DFT results

bare monoclinic HfO2(001), surface O atom (bonded to Hf, and to O of the adsorbate; 0.3 Å above the adsorbate-free surface's top heavy atom) beside intact adsorbed O3, coverage 0.95 per nm² by PBEsol ΔSCF on r2SCAN+rVV10 geometries (remark: its lab check passed, but had no case like this; the surface is metastable, as it has a lower form; at best metastable, as a reacted form is lower; a bond of the surface opens; less sure, as electrons probably drifted into a level that the hole pulls down) -> O 1s core-level binding energy (CLBE, from the surface's pre-adsorption vacuum level, aligned to one measured peak) 537.34 eV, O 1s BE shift from the substrate signal 1.16 eV
α-cristobalite SiO2(101) with 4.9 single silanols per nm², surface O atom (bonded to Si, and to In of the adsorbate; accepting an H bond from O; 0.4 Å below the adsorbate-free surface's top heavy atom) beside the adsorbed product of the step O-InEt2* + O3 → O-InEt(OOOEt)* (earlier: InEt3 binds at O-H and loses Et as C2H6), coverage 0.61 per nm² by PBEsol ΔSCF on r2SCAN+rVV10 geometries (remark: its lab check passed, but had no case like this; the product may have lower forms) -> O 1s core-level binding energy (CLBE, from the surface's pre-adsorption vacuum level, aligned to one measured peak) 536.51 eV, O 1s BE shift from the substrate signal -1.43 eV